Calculated properties

orthorhombic V6MoRh [Cmmm, #65] by r2SCAN → resistivity times mean free path along worst axis 9.63 ×10⁻¹⁶ Ω m²
CrF3 [Pnma] by r²SCAN+U shifted to the HSE06 gap → refractive index at long wavelengths 1.58, electronic permittivity 2.50, refractive index at 589 nm 1.60, birefringence at long wavelengths 0.007, birefringence at 589 nm 0.008, Abbe number 52; vs measured: CrF3 (R-3c): refractive index 1.582 (at 589 nm, along c)
orthorhombic Ba2PtAuAl4 [Amm2, #38] by r2SCAN → states at Fermi level with spin-orbit coupling 0.51 per eV per atom
tetragonal Ba2Ag3In4Sn [P-4m2, #115] by r2SCAN → absorption of a small sphere in water (400 to 700 nm) 19 μm²/μm³, absorption of a small sphere in water (700 to 1350 nm) 6.8 μm²/μm³
rhombohedral Fe3Ge2 [R-3m, #166] by r2SCAN → volume 13.8 Å³/atom
Rb2Sc2HfTe6 [C2/m] by r²SCAN+rVV10 → nearest neighbours (Hf–Te) 2.89 Å, nearest neighbours (Sc–Te) 2.93 Å, nearest neighbours (Rb–Te) 3.59 Å
ThPN3 [Cmcm] by r2SCAN → electrons per atom (filled shells, Th 6d) 1.6, band centre from the valence band top (filled shells, Th 6d) -3.03 eV, electrons per atom (filled shells, Th 5f) 0.6, band centre from the valence band top (filled shells, Th 5f) -1.72 eV, electrons per atom (filled shells, P 3p) 1.2, band centre from the valence band top (filled shells, P 3p) -5.81 eV
triclinic CoV3Sb2(PO4)6 [P1, #1] by r²SCAN+U → effective density of valence states at 300 K 1.6e+20 per cm³, distance to the next valence band of its spin 0.04 eV, distance to the valence top of the other spin 1.01 eV
orthorhombic Ba2Rh3Ir2B4 [Fmmm, #69] by r2SCAN → electrons per atom (filled shells, Ba 5p) 5.9, band centre from the Fermi level (filled shells, Ba 5p) -13.01 eV, electrons per atom (filled shells, Rh 4d) 8.3, band centre from the Fermi level (filled shells, Rh 4d) -2.58 eV, electrons per atom (filled shells, Ir 5d) 7.9, band centre from the Fermi level (filled shells, Ir 5d) -3.55 eV
orthorhombic La6Ag5In [Cmmm, #65] by r2SCAN → elastic constant (C11) 74.0 GPa, elastic constant (C12) 31.1 GPa, elastic constant (C13) 46.8 GPa, elastic constant (C22) 78.9 GPa, elastic constant (C23) 46.9 GPa, elastic constant (C33) 70.1 GPa
monoclinic CuMnPtO6 [C2/c, #15] by r²SCAN+U → electrons per atom (filled shells, Cu 3d) 9.1, band centre from the Fermi level (filled shells, Cu 3d) -3.95 eV, electrons per atom (filled shells, Mn 3d) 4.8, band centre from the Fermi level (filled shells, Mn 3d) -4.40 eV, electrons per atom (filled shells, Pt 5d) 7.3, band centre from the Fermi level (filled shells, Pt 5d) -4.78 eV
monoclinic cadmium tellurate [P2/c, #13] by r2SCAN → electrons per atom (filled shells, Cd 4d) 9.9, band centre from the valence band top (filled shells, Cd 4d) -5.98 eV, electrons per atom (filled shells, Te 5s) 0.7, band centre from the valence band top (filled shells, Te 5s) -9.93 eV, electrons per atom (filled shells, Te 5p) 1.3, band centre from the valence band top (filled shells, Te 5p) -5.57 eV
KCmSiSe4 [P21] by r²SCAN+rVV10 shifted to the HSE06 gap → refractive index at 589 nm (nearly perpendicular to the ab plane) 2.41, refractive index at 589 nm (along b) 2.51, refractive index at 589 nm (at 4° from a) 2.56
orthorhombic MgMn6Ge6 [Immm, #71] by r2SCAN → states at the Fermi level per eV per atom of its element (Mn 3d) 0.52, states at the Fermi level per eV per atom of its element (Ge 4s) 0.018, states at the Fermi level per eV per atom of its element (Ge 4p) 0.18
rhombohedral La2Rh3Zn [R-3m, #166] by r2SCAN → elastic constant (C11) 170 GPa, elastic constant (C12) 66.5 GPa, elastic constant (C13) 94.6 GPa, elastic constant (C33) 219 GPa, elastic constant (C44) 22.8 GPa, elastic constant (C14) 9.7 GPa
rhombohedral Fr3Os2O8 [R-3m, #166] by r2SCAN → states at Fermi level with spin-orbit coupling 0.66 per eV per atom